Computed values

Q: What does r²SCAN + Landauer transport give for Ta at the Σ13(510)[001] symmetric tilt GB in bcc Mo (substituting for Mo, 3.95 solute atoms per nm²) (remark: this method missed its lab check on pure metals' clean boundaries; may not be converged)?
A: The specific resistance added to the clean boundary's is 0.020 fΩ m², the specific resistance is 0.608 fΩ m², the mean electron reflection probability is 42.9 % and the Landauer conductance per area is 0.7057 ×10¹⁵ S/m².

Q: What does LAK + Landauer transport give for Cl at the Σ7 (21-30)[0001] symmetric tilt grain boundary in hcp Ru (substituting for Ru, 1.64 solute atoms per nm²) (remark: the same calculation in r2SCAN missed its lab check on pure metals' clean boundaries; may not be converged)?
A: The specific resistance added to the clean boundary's is 0.183 fΩ m², the specific resistance is 0.763 fΩ m², the mean electron reflection probability is 52.9 % and the Landauer conductance per area is 0.6931 ×10¹⁵ S/m².